DFT results

bond-breaking step that turns adsorbed CH₃CHCH into adsorbed CH₂CHCH plus hydrogen adatom on Hf/N-terminated HfN(100) / harmonic transition-state theory on r2SCAN+rVV10//rev-vdW-DF2 (remark: the same calculation in rev-vdW-DF2 missed its lab check on barriers; the program warned about an electronic state) / log10(k_f/s⁻¹) at 200 °C 1.8 / log10(k_f/s⁻¹) at 300 °C 3.5 / log10(k_f/s⁻¹) at 400 °C 4.7 / common logarithm of the rate constant of the back reaction in s⁻¹ per site, at 300 °C and unit coverages -0.9
the reaction Ni(CH2CHCH2)(Cp)* → Ni(CH2CHCH)(Cp)* + H* on Ni/Si-terminated NiSi(111) precovered with 2.6 Si per nm², 1.16 nm² cell / harmonic transition-state theory on RPBE//rev-vdW-DF2 (remark: may be too fast, as any rise to the separated fragments isn't counted) / log10(k_f/s⁻¹) at 200 °C 2.5 / log10(k_f/s⁻¹) at 300 °C 4.3 / log10(k_f/s⁻¹) at 400 °C 5.7 / log10 of the reaction probability per incident gas molecule at 300 °C -10.7
CH₃C(CH)N* → CH₂C(CH)N* + H* on the Si-terminated (101̄1) surface of hexagonal MoSi₂ / harmonic transition-state theory on RPBE//rev-vdW-DF2 / log10(k_f/s⁻¹) at 200 °C 2.8 / log10(k_f/s⁻¹) at 300 °C 4.5 / log10(k_f/s⁻¹) at 400 °C 5.8 / common logarithm of the rate constant of the back reaction in s⁻¹ per site, at 300 °C and unit coverages 7.3
*Ta(CH₃)₂Cl₂ → *Ta(CH₃)Cl₂ + *CH₃ on the Al-terminated (110) facet of Al₃Ta / harmonic transition-state theory on rev-vdW-DF2 (remark: this method missed its lab check on barriers) / log10(k_f/s⁻¹) at 200 °C 7.2 / log10(k_f/s⁻¹) at 300 °C 8.3 / log10(k_f/s⁻¹) at 400 °C 9.0 / common logarithm of the rate constant of the back reaction in s⁻¹ per site, at 300 °C and unit coverages 7.9
the reaction CHCHC* → CCHC* + H* on Ru(0001) / harmonic transition-state theory on r2SCAN+rVV10//rev-vdW-DF2 (remark: the same calculation in rev-vdW-DF2 missed its lab check on barriers) / log10(k_f/s⁻¹) at 200 °C 7.5 / log10(k_f/s⁻¹) at 300 °C 8.5 / log10(k_f/s⁻¹) at 400 °C 9.2 / common logarithm of the rate constant of the back reaction in s⁻¹ per site, at 300 °C and unit coverages 8.0
reaction Mo(N(CH3)2)3(NH)* → Mo(N(CH3)2)3N* + H* on Mo/N-terminated β-Mo2N(001) / harmonic transition-state theory on RPBE//rev-vdW-DF2 / log10(k_f/s⁻¹) at 200 °C 5.7 / log10(k_f/s⁻¹) at 300 °C 7.1 / log10(k_f/s⁻¹) at 400 °C 8.1 / common logarithm of the rate constant of the back reaction in s⁻¹ per site, at 300 °C and unit coverages 2.9
the reaction CH3CHNCH3* → CH3CNCH3* + H* on Al-terminated θ-CuAl2(001) / harmonic transition-state theory on RPBE//rev-vdW-DF2 / log10(k_f/s⁻¹) at 200 °C 3.9 / log10(k_f/s⁻¹) at 300 °C 5.6 / log10(k_f/s⁻¹) at 400 °C 6.9 / common logarithm of the rate constant of the back reaction in s⁻¹ per site, at 300 °C and unit coverages 9.7 / log10 of the reaction probability per incident gas molecule at 300 °C -3.2
reaction Ir(MeCp)(cod)* → Ir(cyclo[C(CH2)CHCHCHCH])(cod)* + H* on Ir(211), cod: 1,5-cyclooctadiene / harmonic transition-state theory on r2SCAN+rVV10//rev-vdW-DF2 (remark: the same calculation in rev-vdW-DF2 missed its lab check on barriers) / log10(k_f/s⁻¹) at 200 °C 9.3 / log10(k_f/s⁻¹) at 300 °C 9.9 / log10(k_f/s⁻¹) at 400 °C 10.4 / common logarithm of the rate constant of the back reaction in s⁻¹ per site, at 300 °C and unit coverages -1.2 / log10 of the reaction probability per incident gas molecule at 300 °C 0.0